diamond-cubic Ge (Fd-3m), complex formed by Al on a lattice site and Bi on a lattice site, at the measured lattice, charge 0, atom: Bi with 1 Al at 2.68 Å and 3 Ge at 2.68 Å, part of the defect | HSE06 ΔSCF on r²SCAN geometries (remark: such values missed their lab check, which had only other elements; one k-point can split like atoms by about 0.3 eV; the frozen core may make Bi's shifts too large) | Bi 4f core-level binding energy shift relative to substitutional Bi on the Ge site in charge state +1: -0.45 eV
cubic GaAs, complex formed by an As vacancy defect and H in an interstitial position, M_tot = 1 μ_B at q = +1, M_tot = 0 μ_B at q = 0 | HISS (remark: one charge is never the lowest (negative U); one vibration describes it poorly; such barriers missed their lab check, and real ones can be far lower) | hole capture barrier Eb (classical, CCD, initial charge state q = 0): 0.04 eV
amorphous phase of In-Ga-Zn-O with 2:3:1 cation stoichiometry, O atom (of a hydroxyl; neighbours Zn at 1.96 Å (which has 4 O), Zn at 2.13 Å (5 O); H at 0.970 Å; 0.97 Å from the defect) at interstitial H (charge -1; as a hydroxyl; nearest metals Zn at 2.3 Å, Zn at 2.4 Å, Ga at 2.5 Å, Ga at 2.6 Å and Zn at 2.7 Å) | HSE06 on r²SCAN geometries (remark: such values missed their lab check; a learned potential made the glass; metals trap two of the electrons, and in HSE06 such forms are almost never as stable as charge +1) | C_Q (e²qQ/h) of ¹⁷O: -5.30 MHz | ηQ: 0.75
clean InAs(110), Cl atom (bonded to In of the surface) of the adsorbed product of the step MoO2Cl2 → MoO2Cl* + Cl*, surface concentration Γ = 0.64 nm⁻² | r²SCAN ΔSCF on r²SCAN+rVV10 geometries (remark: not checked against measurements; the product may have lower forms) | ΔBE(Cl 2p3/2) vs. Cl bonded to Mo in MoO2Cl2(g): -4.08 eV | initial-state contribution to the chlorine 2p3/2 chemical shift from chlorine bonded to molybdenum in MoO2Cl2 vapour: -2.24 eV | core-hole screening part of the Cl 2p3/2 CLS relative to Cl bonded to Mo in an isolated MoO2Cl2 molecule: -1.84 eV
amorphous In-Ga-Zn oxide (In:Ga:Zn = 1:4:1), Ga atom (bonded to 5 O; 3.48 Å from the defect) at an O vacancy holding one H (charge +1; as H on metal; the missing O was bonded to 3 Ga and 1 Zn; nearest metals Ga at 1.8 Å, Ga at 2.0 Å, Ga at 2.4 Å, Zn at 2.6 Å and Ga at 3.6 Å) | DFT-r2SCAN (remark: not checked against measurements; a learned potential made the glass; without the cell's charged background, about 0.2 eV higher per unit of positive charge; with the core hole its sign may differ) | Ga 1s BE shift (initial state only) vs. mean Ga BE of the defect-free film: -0.24 eV | Ga 1s binding energy shift without final-state effects, relative to the same atom in the absence of the defect: 0.02 eV
A-type La2O3, complex formed by N on the O site and a La vacancy defect, charge +4, at a 4-fold site of O, C1 symmetry, local vibrational mode: the 2nd highest of 6 | HSE06 at r²SCAN's lattice (remark: its lab check passed, but had no case like this) | harmonic frequency: 1420 cm-1
quartz (SiO2) (P3221), complex formed by Al on the Si site and Zr on the Si site, charge 0, spin 1/2, about C1 symmetry, nucleus: Si with 4 O at 1.60 to 1.62 Å, 3.46 Å from the atom with the most spin | DFT-HSE06 (remark: HSE06, which gave the structure, may spread the hole too far; the isotropic part lacks core polarization) | eigenvalue of A(²⁹Si) closest to zero: 10.2 MHz | middle principal silicon-29 HFC value by magnitude: 12.3 MHz | largest-magnitude principal value of the ²⁹Si hyperfine tensor: 12.7 MHz
Ru substituting for Al at the NiAl(110)/Si-terminated 3C-SiC(111) coincidence interface, interfacial solute density of one atom per 1.16 nm², 10:14 surface cells in coincidence at 10.9°, SiC side strained by 1.4% and -0.6% | DFT-PBEsol (remark: the same calculation in r2SCAN missed its lab check; an idealized interface, with no sites tried inside the SiC; includes a transfer of charge that parted faces wouldn't have) | Rice-Wang embrittlement energy per solute atom, signed negative for embrittlers and positive for cohesion enhancers, solute ending up on the SiC fracture surface: 1.54 eV
5-coordinated surface site of GaF3 (01-12), ligand transfer F* + GeCl4 → Cl* + GeFCl3, which hands Cl to a top Ga atom (originally bonded to 5 F), periodic surface cell, 2.01 nm² in area | rev-vdW-DF2//r²SCAN+rVV10 (remark: not checked against measurements) | ΔE of the deepest bound state found vs. the separated reactants: -1.10 eV
BaZrO3 (perovskite, 8 f.u. cell, 1 Y in place of Zr, 1 F in place of O), most stable configuration found, fully relaxed, monoclinic Cm, pseudocubic a ≤ b ≤ c | DFT (LDA) (remark: not checked against measurements) | a-axis lattice constant: 4.158 Å | unit cell parameter b: 4.167 Å | length of lattice vector c: 4.167 Å | V/Z: 72.22 Å^3 | average bond angle at the anions bridging octahedra: 167.3 deg | greatest deviation of any interaxial angle from 90°: 0.2 deg
amorphous phase of In-Ga-Zn-O with 1:2:1 cation stoichiometry, nearest metal to an H on metal at an O vacancy holding one H (charge -1; with two electrons trapped on metals) | HSE06 ΔSCF on r²SCAN geometries (remark: not checked against measurements; a learned potential made the glass; without the cell's charged background, about 0.2 eV higher per unit of positive charge; some sites may ionize in a larger cell; most sites are probably less stable than at charge +1) | In 3d binding energy minus its mean value in the defect-free film (averaged over 4 In sites): -0.03 eV | minimum In 3d core-level shift (CLS) across 4 In sites, referenced to the mean In binding energy in the defect-free film: -0.15 eV | highest indium 3d binding-energy shift among the 4 sites occupied by indium, with that element's mean in the defect-free film taken as zero: 0.08 eV
Si0.5Ge0.5(100)-(2×1) with its dimer atoms each bearing one Cl, etch step Cl(g) → Cl (on its neighbour Si), with none of the surface's bonds parted (the first reaction of Cl• near the Ge-Si back bond of (*Si)2(*SiCl)GeCl), near the site: one Si atom starts bonded to Si at 2.35, Ge at 2.38, Ge at 2.40, Ge at 2.40 Å, 1.22 nm² cell | rev-vdW-DF2//r²SCAN+rVV10 (remark: not checked against measurements; its electronic state is in doubt; one random arrangement of the alloy; without the halogen atom's spin-orbit coupling) | reaction energy ΔEr from the isolated reactants to the product: -1.97 eV
near-interface Si dangling bond (back bonds: 2 Si, 1 O) in Al2O3 on Si(001), 0.6 Å into the Si from interface 1, the upper (001) face of Si against Al2O3, total charge 0, reaction: Si• + H2S → Si-SH + H | LC-ωPBE + transition-state theory with a kT/h prefactor (remark: one path at one site in one model; the bonds that change differ from those named; the released atom ends up bonded, not free; only one step of a longer route, starting from an intermediate; not checked against measurements) | log10 of the backward rate constant in s⁻¹, including ZPE correction, at 125 °C: 8.2 | log10 of the backward rate constant in s⁻¹, including ZPE correction, at 400 °C: 10.3
gaseous CH2Cl2, name: dichloromethane | binary-encounter-Bethe (BEB) theory on G0W0 levels//ωB97X-D3(BJ) (remark: not checked against measurements) | energy of the electron-impact ionisation cross-section maximum: 70 eV
HCl-modified H-Si(110) (originally one H on each top Si, 2.4 HCl/nm² added), recoil ejection of SiHCl2 from the surface, kick along the outward normal to the group SiHCl2 as a whole, which has 1 Si-Si bond to the surface and whose Si lies 1.19 Å below the highest atom, 1.25 nm² cell at 0 K, one trajectory after a recoil of 6.352 eV, the departing fragment being the kicked atoms with any ligands that hung on them, less any that have broken away | r²SCAN molecular dynamics | restoring force on the departing fragment at 145.99 fs: 1.69 eV/Å | restoring force on the departing fragment at 187.79 fs: 1.69 eV/Å
wurtzite AlN (P63mc), Ir on the Al site, M_tot = 3 μ_B at q = -1, M_tot = 2 μ_B at q = -2 | DD-r²SCAN (remark: such values missed their lab check) | full width at half maximum of the emission band at 0 K for hole capture at charge -2: 0.45 eV